We ran PBEsol on a (100) slab of ordered In2S1.5Se1.5 in No. 5 (14.7 Å film) and found that its ionization potential is 5.88 eV. When B2 Co5 Fe1 in No. 4 is calculated with PBEsol+DMFT, the calculated band gap is 0.00 eV.